Computed values

| formula | case | functional | remark | result |
|---|---|---|---|---|
| wurtzite CoO(0001) with 5.7 bridging OH per nm² (a model of cobalt's native oxide) | reaction O-H* + Hf(NMe2)4 → O-Hf(NMe2)3* + HNMe2 (Hf(NMe2)4 = tetrakis(dimethylamido)hafnium) at a full inhibitor layer of bis(dimethylamino)dimethylsilane (bound by SiMe2(NMe2)2 + H* → SiC4H12N* + C2H7N; 2.8 per nm²), less one molecule per cell,, 1.40 nm² cell, gas at 10 Pa | transition-state theory on optB88-vdW//r2SCAN+rVV10 | not checked against measurements; from a constrained structure, not a true saddle; this method nearly closes the oxide's gap; with estimated vibrations | kB T² d ln k/dT for the reaction from the adsorbed state at 250 °C 0.58 eV; log10[k(250 °C)/s⁻¹] for the adsorbed precursor state reacting 4.3; base-10 logarithm of the reverse rate coefficient in s⁻¹ at 250 °C 10.9; base-10 logarithm of the reactive sticking coefficient, 250 °C -5.6 |
| bare TiN(100) | reaction Mo(cht)(CO)3 → Mo(cht)(CO)2* + CO* (and then CO leaves to the gas; Mo(cht)(CO)3 = tricarbonyl(cycloheptatriene)molybdenum) at a full inhibitor layer of ethanol (bound by EtOH → C2H5O* + ½ H2; 6.7 per nm²), 1.78 nm² cell, gas at 10 Pa | transition-state theory on rev-vdW-DF2//r2SCAN+rVV10 | not checked against measurements; a higher saddle may lie on the way; from a constrained structure, not a true saddle; its electronic state is in doubt; with estimated vibrations | kB T² d ln k/dT for the reaction from the adsorbed state at 250 °C 2.40 eV; log10[k(250 °C)/s⁻¹] for the adsorbed precursor state reacting -12.3 |
| clean tungsten (110) surface | reaction MoCl5 → MoCl4* + Cl* at a full inhibitor layer of FC6H4NH2 (bound by FC6H4NH2 → C6H5NF* + ½ H2; 2.7 per nm²), less one molecule per cell,, lateral cell area 1.48 nm², under 10 Pa of gas | transition-state theory on optB88-vdW//r2SCAN+rVV10 | not checked against measurements; the inhibitors move aside, over an unknown barrier; with estimated vibrations | kB T² d ln k/dT for the reaction from the adsorbed state at 400 °C 0.29 eV; log10[k(400 °C)/s⁻¹] for the adsorbed precursor state reacting 11.0; base-10 logarithm of the reverse rate coefficient in s⁻¹ at 400 °C 2.9; base-10 logarithm of the reactive sticking coefficient, 400 °C 0.0 |
| α-cristobalite SiO2(101) with 4.9 single silanols per nm² | reaction O-H* + Ru(PhEt)(Et-chd) → O-Ru(PhEt)(Et-chd·H)* (Ru(PhEt)(Et-chd) = (1-ethyl-1,4-cyclohexadiene)(ethylbenzene)ruthenium), 1.63 nm² cell, gas at 10 Pa | transition-state theory on optB88-vdW//r2SCAN+rVV10 | r2SCAN+rVV10 missed its lab check on sticking probabilities; a lower path may exist | kB T² d ln k/dT for the reaction from the adsorbed state at 250 °C 0.89 eV; log10[k(250 °C)/s⁻¹] for the adsorbed precursor state reacting 3.9; base-10 logarithm of the reverse rate coefficient in s⁻¹ at 250 °C 8.7; log10 of the forward turnover frequency in s⁻¹ at 250 °C, neglecting the reverse reaction -0.8 |
| amorphous Ta₂O₅ (4.7 OH/nm²) after O-H* + RuCpEt(CO)2 → O-Ru(C₅H₅)(CO)₂* + C₂H₆ | reaction Ru(C5H5)(CO)2* + H2 → RuH(C5H5)(CO)2* + H* (with that H on an atom that held the fragment, and then RuC7H6O2 leaves to the gas), lateral cell area 1.27 nm², under 10 Pa of gas | transition-state theory on optB88-vdW//r2SCAN+rVV10 | not checked against measurements; one patch of a glass that a learned potential made; the slab has a lower form | kB T² d ln k/dT for the reaction from the adsorbed state at 250 °C 1.27 eV; log10[k(250 °C)/s⁻¹] for the adsorbed precursor state reacting -0.6; base-10 logarithm of the reverse rate coefficient in s⁻¹ at 250 °C 0.0; −kB d ln k_des/d(1/T) of the gaseous product at 250 °C 1.04 eV; base-10 logarithm of the product desorption rate constant in s⁻¹ at 250 °C 8.8; base-10 logarithm of the reactive sticking coefficient, 250 °C -13.6 |
| amorphous Si3N4 with 4.3 NH2 and 4.3 NH per nm², carrying the product of N-H* + Ru(dmpd)2 → N-Ru(dmpd)* + Hdmpd | reaction Ru(dmpd)* + H2 → RuH(dmpd)* + H* (with that H on an atom that held the fragment), lateral cell area 1.16 nm², under 10 Pa of gas | transition-state theory on optB88-vdW//r2SCAN+rVV10 | not checked against measurements; its edge-sharing tetrahedra may be unusually reactive; one patch of a glass that a learned potential made; the precursor's own reaction is doubtful; the slab has a lower form | kB T² d ln k/dT for the reaction from the adsorbed state at 250 °C 0.52 eV; log10[k(250 °C)/s⁻¹] for the adsorbed precursor state reacting 8.0; base-10 logarithm of the reverse rate coefficient in s⁻¹ at 250 °C 7.6; log10 of the forward turnover frequency in s⁻¹ at 250 °C, neglecting the reverse reaction -2.8 |
| Si0.5Ge0.5(100)-(2×1), with one H on each dimer atom | reaction Si-H* + RuO4 → Si-(RuO4·H)*, 1.22 nm² cell, gas at 10 Pa | transition-state theory on rev-vdW-DF2//r2SCAN+rVV10 | this method missed its lab check on sticking probabilities; a lower, reacted state exists; one random arrangement of the alloy | kB T² d ln k/dT for the reaction from the adsorbed state at 250 °C 0.03 eV; log10[k(250 °C)/s⁻¹] for the adsorbed precursor state reacting 12.2; base-10 logarithm of the reverse rate coefficient in s⁻¹ at 250 °C -6.9; base-10 logarithm of the reactive sticking coefficient, 250 °C -0.3 |
| clean ruthenium (0001) surface | reaction Al(iBu)3 → C12H26Al* + H* (by C-H scission; Al(iBu)3 = triisobutylaluminium) at a full inhibitor layer of butanethiol (bound by BuSH → C4H9S* + ½ H2; 5.7 per nm²), lateral cell area 1.57 nm², under 10 Pa of gas | transition-state theory on rev-vdW-DF2//r2SCAN+rVV10 | not checked against measurements; from a constrained structure, not a true saddle; the inhibitors move aside, over an unknown barrier; with estimated vibrations | kB T² d ln k/dT for the reaction from the adsorbed state at 250 °C 3.66 eV; log10[k(250 °C)/s⁻¹] for the adsorbed precursor state reacting -22.3; base-10 logarithm of the reactive sticking coefficient, 250 °C -36.9 |
| clean molybdenum (110) surface | reaction AlCl3 → AlCl3* (between the inhibitors) at a full inhibitor layer of butanethiol (bound by BuSH → C4H9S* + ½ H2; 5.9 per nm²), less one molecule per cell,, lateral cell area 1.54 nm², under 10 Pa of gas | transition-state theory on rev-vdW-DF2//r2SCAN+rVV10 | not checked against measurements; from a constrained structure, not a true saddle; the top may be a constrained point on the way into the layer; with estimated vibrations | kB T² d ln k/dT for the reaction from the adsorbed state at 250 °C 0.64 eV; log10[k(250 °C)/s⁻¹] for the adsorbed precursor state reacting 6.8; base-10 logarithm of the reverse rate coefficient in s⁻¹ at 250 °C -6.6; base-10 logarithm of the reactive sticking coefficient, 250 °C -6.4 |
| clean copper (111) surface | reaction C4H3S* + H2 → thiophene + H* at a full inhibitor layer of thiophene (bound by thiophene → C4H3S* + ½ H2; 4.7 per nm²), lateral cell area 1.48 nm², under 10 Pa of gas | transition-state theory on r2SCAN+rVV10 | this method missed its lab check on layers' densities and losses | kB T² d ln k/dT for the reaction from the adsorbed state at 250 °C 0.94 eV; lg(A/s⁻¹) for the forward reaction of the adsorbed reactant, T = 250 °C 9.8; log10[k(250 °C)/s⁻¹] for the adsorbed precursor state reacting 0.8; base-10 logarithm of the reverse rate coefficient in s⁻¹ at 250 °C -2.6; −kB d ln k_des/d(1/T) of the gaseous product at 250 °C 0.61 eV; log10 A (s⁻¹) for desorption of the gaseous product at 250 °C 15.7 |
| amorphous MoO₃ slab with 4.1 OH per nm², standing in for the native oxide on Mo, on which O-H* + MoF₆ → O-MoF₅* + HF has taken place | reaction MoF5* + H2 → MoHF4* + HF, lateral cell area 1.46 nm², under 10 Pa of gas | transition-state theory on rev-vdW-DF2//r2SCAN+rVV10 | not checked against measurements; from a constrained structure, not a true saddle; one patch of a glass that a learned potential made; the precursor's own reaction is doubtful; with estimated vibrations | kB T² d ln k/dT for the reaction from the adsorbed state at 250 °C 1.54 eV; log10[k(250 °C)/s⁻¹] for the adsorbed precursor state reacting -3.4; base-10 logarithm of the reactive sticking coefficient, 250 °C -16.0 |
| a-HfO₂ with a surface OH coverage of 6.7 per nm² | reaction Hf(NMe2)4 → HfC8H24N4(H)* (in which the surface's O-H bond parts, with what it took from the surface in brackets; Hf(NMe2)4 = tetrakis(dimethylamido)hafnium) at a full inhibitor layer of benzotriazole (bound by benzotriazole + OH* → C6H4N3* + H2O; 4.2 per nm²), lateral cell area 1.19 nm², under 10 Pa of gas | transition-state theory on ωB97M-V//r2SCAN+rVV10 | not checked against measurements; one patch of a glass that a learned potential made; the inhibitors move aside, over an unknown barrier; with estimated vibrations | kB T² d ln k/dT for the reaction from the adsorbed state at 250 °C 2.21 eV; log10[k(250 °C)/s⁻¹] for the adsorbed precursor state reacting -11.4; base-10 logarithm of the reactive sticking coefficient, 250 °C -22.1 |
| AlN(0001) surface terminated by NH₂ on three quarters of the top Al and by NH₃ on the remaining quarter | reaction Mo(PhEt)2 → Mo(PhEt)* + PhEt (Mo(PhEt)2 = bis(ethylbenzene)molybdenum), lateral cell area 1.00 nm², under 10 Pa of gas | transition-state theory on HSE06-D3(BJ)//r2SCAN+rVV10 | r2SCAN+rVV10 missed its lab check on sticking probabilities; a higher saddle may lie on the way; a lower path may exist; an unconfirmed saddle; from a constrained structure, not a true saddle; the polar slab has an unscreened field | kB T² d ln k/dT for the reaction from the adsorbed state at 250 °C 2.12 eV; log10[k(250 °C)/s⁻¹] for the adsorbed precursor state reacting -6.2 |
| clean platinum (111) surface | reaction Ru(EtCp)(dmpd) → C14H19Ru* + H* (by C-H scission; Ru(EtCp)(dmpd) = (2,4-dimethylpentadienyl)(ethylcyclopentadienyl)ruthenium), lateral cell area 1.07 nm², under 10 Pa of gas | transition-state theory on optB88-vdW//r2SCAN+rVV10 | r2SCAN+rVV10 missed its lab check on sticking probabilities; a higher saddle may lie on the way; crowded by its periodic images; its electronic state is in doubt; the adsorbed molecule has a nearly broken bond | kB T² d ln k/dT for the reaction from the adsorbed state at 250 °C 0.84 eV; log10[k(250 °C)/s⁻¹] for the adsorbed precursor state reacting 5.7 |
| disordered RuO2 layer on Ru(0001), with 3.8 OH per nm² (a model of ruthenium's native oxide) | reaction C3H9OSi* + H2O → C3H10OSi + OH* at a full inhibitor layer of (dimethylamino)trimethylsilane (bound by SiMe3(NMe2) + H* → SiC3H9* + C2H7N; 2.5 per nm²), 1.57 nm² cell, gas at 10 Pa | transition-state theory on optB88-vdW//r2SCAN+rVV10 | r2SCAN+rVV10 missed its lab check on layers' densities and losses; a higher saddle may lie on the way; its electronic state is in doubt; one patch of a glass that a learned potential made | kB T² d ln k/dT for the reaction from the adsorbed state at 250 °C 1.05 eV; log10[k(250 °C)/s⁻¹] for the adsorbed precursor state reacting 2.7; base-10 logarithm of the reactive sticking coefficient, 250 °C -7.8 |
| amorphous WO₃ surface bearing 4.1 OH groups per square nanometer, a model of the native oxide on W metal | reaction O-H* + MoO2Cl2 → O-MoO2Cl* + HCl at a full inhibitor layer of trimethoxy(propyl)silane (bound by Si(nPr)(OMe)3 + H* → SiC5H13O2* + CH4O; 2.0 per nm²), less one molecule per cell,, lateral cell area 1.46 nm², under 10 Pa of gas | transition-state theory on optB88-vdW//r2SCAN+rVV10 | not checked against measurements; from a constrained structure, not a true saddle; one patch of a glass that a learned potential made; with estimated vibrations | kB T² d ln k/dT for the reaction from the adsorbed state at 400 °C 0.43 eV; log10[k(400 °C)/s⁻¹] for the adsorbed precursor state reacting 10.0; base-10 logarithm of the reverse rate coefficient in s⁻¹ at 400 °C 11.6; base-10 logarithm of the reactive sticking coefficient, 400 °C -1.3 |
| clean rhodium (111) surface | reaction MoCl5 → MoCl4* + Cl* at a full inhibitor layer of (dimethylamino)trimethylsilane (bound by SiMe3(NMe2) → SiC5H14N* + ½ H2; 2.0 per nm²), less one molecule per cell,, lateral cell area 0.99 nm², under 10 Pa of gas | transition-state theory on rev-vdW-DF2//r2SCAN+rVV10 | not checked against measurements; its electronic state is in doubt; r2SCAN+rVV10's magnetism here may be an artefact; with estimated vibrations | kB T² d ln k/dT for the reaction from the adsorbed state at 400 °C 0.08 eV; log10[k(400 °C)/s⁻¹] for the adsorbed precursor state reacting 12.6; base-10 logarithm of the reverse rate coefficient in s⁻¹ at 400 °C 5.7; base-10 logarithm of the reactive sticking coefficient, 400 °C 0.0 |
| Si(100)-(2×1) with one Si–NH₂ and one Si–H per dimer and all Si–NH₂ sites along the same edge of the row | reaction Si-H* + Ru(tmm)(CO)3 → Si-Ru(CO)3(tmm·H)* (Ru(tmm)(CO)3 = tricarbonyl(trimethylenemethane)ruthenium) at a full inhibitor layer of butanethiol (bound by BuSH + NH2* → C4H9S* + NH3; 3.4 per nm²), lateral cell area 1.18 nm², under 10 Pa of gas | transition-state theory on HSE06-D3(BJ)//r2SCAN+rVV10 | not checked against measurements; an unconfirmed saddle; with estimated vibrations | kB T² d ln k/dT for the reaction from the adsorbed state at 250 °C 1.86 eV; log10[k(250 °C)/s⁻¹] for the adsorbed precursor state reacting -5.6; base-10 logarithm of the reverse rate coefficient in s⁻¹ at 250 °C 0.7; log10 of the forward turnover frequency in s⁻¹ at 250 °C, neglecting the reverse reaction -15.5 |
| a-Al₂O₃ with a surface OH coverage of 7.2 per nm² | reaction O-H* + MoO2Cl2 → O-MoO2Cl* + HCl at a full inhibitor layer of pinacolborane (bound by HBpin + H* → BC6H12O2* + H2; 2.7 per nm²), less one molecule per cell,, lateral cell area 1.11 nm², under 10 Pa of gas | transition-state theory on r2SCAN+rVV10 | not checked against measurements; one patch of a glass that a learned potential made; the slab has a lower form; with estimated vibrations | kB T² d ln k/dT for the reaction from the adsorbed state at 400 °C 0.91 eV; lg(A/s⁻¹) for the forward reaction of the adsorbed reactant, T = 400 °C 13.2; log10[k(400 °C)/s⁻¹] for the adsorbed precursor state reacting 6.4; base-10 logarithm of the reactive sticking coefficient, 400 °C -1.1 |
| GaN(0001) surface terminated by OH on three quarters of the top Ga and by H₂O on the remaining quarter | reaction O-H* + MoO2Cl2 → O-MoO2Cl* + HCl, lateral cell area 1.05 nm², under 10 Pa of gas | transition-state theory on r2SCAN+rVV10 | this method missed its lab check on sticking probabilities; a lower path may exist; includes a rearrangement of the surface; other bonds change too; the polar slab has an unscreened field; the slab has a lower form | kB T² d ln k/dT for the reaction from the adsorbed state at 250 °C 0.98 eV; lg(A/s⁻¹) for the forward reaction of the adsorbed reactant, T = 250 °C 12.6; log10[k(250 °C)/s⁻¹] for the adsorbed precursor state reacting 3.2 |
| hydroxylated rutile-type SnO₂(110) with 4.7 μ1-OH and 4.7 μ2-OH per nm² | reaction O-H* + MoO2Cl2 → O-MoO2Cl* + HCl at a full inhibitor layer of (dimethylamino)trimethylsilane (bound by SiMe3(NMe2) + H* → SiC3H9* + C2H7N; 2.3 per nm²), less one molecule per cell,, lateral cell area 1.29 nm², under 10 Pa of gas | transition-state theory on r2SCAN+rVV10 | not checked against measurements; sensitive to the slab's thickness; with estimated vibrations | kB T² d ln k/dT for the reaction from the adsorbed state at 400 °C 0.68 eV; lg(A/s⁻¹) for the forward reaction of the adsorbed reactant, T = 400 °C 13.2; log10[k(400 °C)/s⁻¹] for the adsorbed precursor state reacting 8.1; base-10 logarithm of the reverse rate coefficient in s⁻¹ at 400 °C 10.2; −kB d ln k_des/d(1/T) of the gaseous product at 400 °C 0.29 eV; log10 A (s⁻¹) for desorption of the gaseous product at 400 °C 15.2 |
| Cu₂O(100) terminated by 5.6 bridging OH per nm² (native Cu oxide model) with the chemisorbed product of MoO₂Br₂ at O-H*, namely O-MoO₂Br*, after HBr is eliminated | reaction MoO2Br* + H2 → MoHO2* + HBr, lateral cell area 1.43 nm², under 10 Pa of gas | transition-state theory on r2SCAN+rVV10 | not checked against measurements | kB T² d ln k/dT for the reaction from the adsorbed state at 250 °C 1.37 eV; lg(A/s⁻¹) for the forward reaction of the adsorbed reactant, T = 250 °C 10.0; log10[k(250 °C)/s⁻¹] for the adsorbed precursor state reacting -3.1; base-10 logarithm of the reverse rate coefficient in s⁻¹ at 250 °C 10.1; −kB d ln k_des/d(1/T) of the gaseous product at 250 °C 0.31 eV; log10 A (s⁻¹) for desorption of the gaseous product at 250 °C 14.5 |
| hydroxylated m-ZrO₂(-111) with 4.5 bridging OH/nm² | reaction O-H* + Mo(cht)(CO)3 → O-Mo(CO)3(cht·H)* (Mo(cht)(CO)3 = tricarbonyl(cycloheptatriene)molybdenum), lateral cell area 1.33 nm², under 10 Pa of gas | transition-state theory on ωB97M-V//r2SCAN+rVV10 | r2SCAN+rVV10 missed its lab check on sticking probabilities; a lower, reacted state exists; includes a rearrangement of the surface | kB T² d ln k/dT for the reaction from the adsorbed state at 250 °C 1.04 eV; log10[k(250 °C)/s⁻¹] for the adsorbed precursor state reacting 2.2; log10 of the forward turnover frequency in s⁻¹ at 250 °C, neglecting the reverse reaction -2.0 |
| distorted cubic TaN(100), bare | reaction EtOH → OEt* + H* (by O-H scission, with the H going to the surface's N; EtOH = ethanol), lateral cell area 1.54 nm², under 10 Pa of gas | transition-state theory on rev-vdW-DF2//r2SCAN+rVV10 | this method missed its lab check on sticking probabilities; a structure isn't fully relaxed; its electronic state is in doubt; the ideal slab's distortion is peculiar to this cell | kB T² d ln k/dT for the reaction from the adsorbed state at 250 °C 0.16 eV; log10[k(250 °C)/s⁻¹] for the adsorbed precursor state reacting 11.2; base-10 logarithm of the reverse rate coefficient in s⁻¹ at 250 °C 6.1; log10 of the forward turnover frequency in s⁻¹ at 250 °C, neglecting the reverse reaction 4.5 |